First-principles data

Task: estimate the DFT (PBE) result for rock-salt scandium monoselenide.
Answer: DOS within ~0.2 eV of E_F 0.638 states/eV per atom and average Fermi velocity 6.305 10⁵ m/s